First-principles data

We ran DFT-HSE06 on bromide of Millon's base (Hg$_2$NBr) and found that its mean electron mass is 0.29 m_e.
When Mg$_4$KSb$_3$ (R$\bar{3}$m, No. 166) is calculated with WC (remark: doubtful), the mean electron mass is 0.15 m_e.
When ordered Mo$_{0.5}$W$_{0.5}$N$_2$ (P$\bar{6}$m2, No. 187) (+2% equibiaxial strain in (11$\bar{2}$0)) is calculated with DFT-HSE06, the mean electron mass is 0.59 m_e.
We ran r2SCAN+rVV10 on C$_6$H$_2$F$_2$N$_2$O (P2$_1$2$_1$2$_1$, No. 19) and found that its mean electron mass is 4.15 m_e.
We ran PBEsol+D3(BJ) on C$_2$H$_6$Zn (P2$_1$/c, No. 14) and found that its mean electron mass is 1.05 m_e.
We ran GAM on SnGe$_2$Si$_3$N$_8$ (Cc, No. 9) and found that its mean electron mass is 0.37 m_e.
We ran r2SCAN+rVV10 on C$_{26}$H$_{18}$N$_4$Ni (Cmc2$_1$, No. 36) (pressurized to 1.5 GPa) (remark: doubtful) and found that its mean electron mass is 2.08 m_e.
We ran SCAN+rVV10 on HgZnCdMgS$_4$ (Pmm2, No. 25) and found that its mean electron mass is 0.18 m_e.
We ran DFT-r2SCAN on Pb$_3$MgS$_4$ (C2/m, No. 12) (ε$_{biax}$ = +2% in the (001) plane, all other strains zero) and found that its mean electron mass is 0.28 m_e.
When Sr4MgTe5 (I4/mmm) is calculated with DFT-r2SCAN, the mean electron mass is 0.38 m_e.
We ran rVV10 on CS2 (Pbcn) (remark: doubtful) and found that its mean electron mass is 1.23 m_e.
When HgCa$_4$Te$_4$S (Immm, No. 71) is calculated with DFT-r2SCAN, the mean electron mass is 0.88 m_e.
We ran rev-vdW-DF2 on LaH2I (R-3m) and found that its mean electron mass is 2.11 m_e.
We ran DFT-r2SCAN on CaSrPb$_2$Se$_4$ (P2/m, No. 10) and found that its mean electron mass is 0.24 m_e.
When ZrHf$_2$Pb$_2$O$_8$ (C2/m, No. 12) (pressurized to 15 GPa) is calculated with DFT-r2SCAN (remark: doubtful), the mean electron mass is 1.16 m_e.
When C$_6$H$_{18}$BGaO (P2$_1$/c, No. 14) (pressurized to 0.5 GPa) is calculated with r2SCAN+D3(BJ), the mean electron mass is 0.88 m_e.
When C$_4$F$_6$ (R$\bar{3}$m, No. 166) is calculated with HSE06+D3 (remark: doubtful), the mean electron mass is 4.21 m_e.
We ran r2SCAN+rVV10 on GeSnSeTe (P6$_3$mc, No. 186) and found that its mean electron mass is 0.31 m_e.
When TaBaNO$_2$ (Imma, No. 74) is calculated with DFT-PBEsol, the mean electron mass is 0.31 m_e.
When C$_{10}$H$_{15}$N$_3$S$_8$ (P1, No. 1) is calculated with DFT (LDA), the mean electron mass is 2.95 m_e.
When SnKAs (P6$_3$mc, No. 186) (+1% equibiaxial strain in (10$\bar{1}$0)) is calculated with SCAN, the mean electron mass is 0.10 m_e.
We ran DFT-PBEsol on NbNa$_2$CsO$_4$ (I$\bar{4}$2m, No. 121) and found that its mean electron mass is 0.61 m_e.
We ran TM on PbPtO4 (I41md) and found that its mean electron mass is 0.33 m_e.
We ran DFT-HSE06 on AlInMgTe$_4$ (I$\bar{4}$, No. 82) and found that its mean electron mass is 0.43 m_e.
When La$_2$GeBr$_2$ (P$\bar{3}$m1, No. 164) is calculated with PBEsol+D3(BJ), the mean electron mass is 0.27 m_e.
We ran DFT-PBEsol on VNbLi$_2$Se$_4$ (P$\bar{6}$m2, No. 187) and found that its mean electron mass is 1.00 m_e.
We ran DFT-PBEsol on AlGaIn2Se6 (P1, #1) (+2.25% uniaxial strain along [001], other dimensions held) and found that its mean electron mass is 0.13 m_e.
When arsenic trisulfide (As$_2$S$_3$) (Pnma, No. 62) (lattice fixed to that of As$_2$Se$_3$) is calculated with rev-vdW-DF2, the mean electron mass is 0.33 m_e.
When TiSrN$_2$O$_8$ (C2/c, No. 15) (-1.2% equibiaxial strain in (100)) is calculated with DFT-PBEsol (remark: doubtful), the mean electron mass is 3.34 m_e.
We ran optB88-vdW on CH8N4O4S (P-1) (at 0.5 GPa) (remark: doubtful) and found that its mean electron mass is 5.99 m_e.
We ran rev-vdW-DF2 on Au$_2$CaGeS$_2$Se$_2$ (C2, No. 5) (+2.4% equibiaxial strain in (100)) and found that its mean electron mass is 0.33 m_e.
When C$_4$H$_{10}$N$_4$O$_2$ (P$\bar{1}$, No. 2) is calculated with DFT (LDA) (remark: doubtful), the mean electron mass is 2.10 m_e.